With r²SCAN+rVV10, we obtain for the reaction Hf(NO3)4 → HfN4O12* (with its ring open) at a full inhibitor layer of acetic acid (bound by AcOH → C2H3O2* + ½ H2; 7.6 per nm²), less one molecule per cell, on bare Ru(0001) surface (slab cell with a surface area of 1.57 nm²) a Bader net atomic charge of the reacting Ru at the saddle point of 0.25 e, a Bader net atomic charge of the reacting O at the saddle point of -0.83 e and a Bader net atomic charge of the reacting N at the saddle point of 0.37 e.